Computed values

tetragonal LaRhGa4Ge2 [P4/mmm] / r²SCAN / stiffness matrix element C11 127.7 GPa / stiffness matrix element C12 76.84 GPa / stiffness matrix element C13 74.43 GPa / stiffness matrix element C33 134.0 GPa / stiffness matrix element C44 36.69 GPa
tetragonal SnHg3Se4 [I-42m] / GGA-PBEsol (remark: doubtful: the cell is unstable against strain in DFT) / stiffness matrix element C11 51.04 GPa / stiffness matrix element C12 44.51 GPa / stiffness matrix element C13 42.48 GPa / stiffness matrix element C33 53.08 GPa / stiffness matrix element C44 -7.28 GPa
cubic Cu3CaYS4 [P-43m] / PET-OMAD-S (machine-learned potential) / stiffness matrix element C11 98.65 GPa / stiffness matrix element C12 54.19 GPa / stiffness matrix element C44 -2.33 GPa / highest Γ-point phonon frequency of the simulation cell 444.7 cm⁻¹
tetragonal La2Rh2Pd [P4/mbm] / SevenNet-l3i5 (machine-learned potential) (remark: doubtful: the cell is unstable against strain in DFT) / stiffness matrix element C11 87.56 GPa / stiffness matrix element C12 113.6 GPa / stiffness matrix element C13 70.32 GPa / stiffness matrix element C33 115.7 GPa / stiffness matrix element C44 11.41 GPa
AuGaSe2 [P42/m] / SevenNet-0 (machine-learned potential) / stiffness matrix element C11 6.95 GPa / stiffness matrix element C12 -2.64 GPa / stiffness matrix element C13 1.76 GPa / stiffness matrix element C33 31.97 GPa / stiffness matrix element C44 1.61 GPa
tetragonal Mg3SnSe4 [I-42m] / GGA-PBEsol / stiffness matrix element C11 52.16 GPa / stiffness matrix element C12 40.27 GPa / stiffness matrix element C13 39.78 GPa / stiffness matrix element C33 48.85 GPa / stiffness matrix element C44 -4.67 GPa
tetragonal Hf4FeZn [P4/mmm] / SevenNet-0 (machine-learned potential) / stiffness matrix element C11 141.6 GPa / stiffness matrix element C12 144.3 GPa / stiffness matrix element C13 107.3 GPa / stiffness matrix element C33 121.7 GPa / stiffness matrix element C44 -24.11 GPa
rhombohedral Sr2RuGa [R3m] / PET-OMAD-S (machine-learned potential) / stiffness matrix element C11 72.24 GPa / stiffness matrix element C12 37.47 GPa / stiffness matrix element C13 0.05 GPa / stiffness matrix element C33 -0.07 GPa / stiffness matrix element C44 -0.02 GPa
MgPd2Cu [Fm-3m] / EAM (force field) / stiffness matrix element C11 124.4 GPa / stiffness matrix element C12 133.5 GPa / stiffness matrix element C44 49.53 GPa
TaCuZn2 [Cmmm] / SevenNet-0 (machine-learned potential) / stiffness matrix element C11 130.6 GPa / stiffness matrix element C12 154.3 GPa / stiffness matrix element C13 132.0 GPa / stiffness matrix element C33 133.8 GPa / stiffness matrix element C44 47.21 GPa
Au2GeSb [R-3m] / SevenNet-0 (machine-learned potential) (remark: doubtful: it relaxed to a cell whose proportions differ from the given one's by over 8%) / stiffness matrix element C11 98.43 GPa / stiffness matrix element C12 79.25 GPa / stiffness matrix element C13 70.99 GPa / stiffness matrix element C33 78.32 GPa / stiffness matrix element C44 15.03 GPa
Ca2Mg4Zn [R-3m] / PET-MAD-S 1.6 (machine-learned potential) / stiffness matrix element C11 62.67 GPa / stiffness matrix element C12 15.80 GPa / stiffness matrix element C13 16.44 GPa / stiffness matrix element C33 56.82 GPa / stiffness matrix element C44 -3.14 GPa
tetragonal AgBiF4 [P4/mmm] / WC / stiffness matrix element C11 143.4 GPa / stiffness matrix element C12 73.03 GPa
cubic Nb4SbSe8 [F-43m] / PET-MAD-S 1.6 (machine-learned potential) / stiffness matrix element C11 65.12 GPa / stiffness matrix element C12 47.54 GPa / stiffness matrix element C44 -89.79 GPa
tetragonal Mg3AuAg2 [P4/mmm] / EAM (force field) / stiffness matrix element C11 71.27 GPa / stiffness matrix element C12 87.41 GPa / stiffness matrix element C13 76.92 GPa / stiffness matrix element C33 86.71 GPa / stiffness matrix element C44 47.90 GPa
rhombohedral TiCo2Al2 [R3m] / PET-OMat-S (machine-learned potential) / stiffness matrix element C11 188.5 GPa / stiffness matrix element C12 66.49 GPa / stiffness matrix element C13 92.79 GPa / stiffness matrix element C33 250.8 GPa / stiffness matrix element C44 29.88 GPa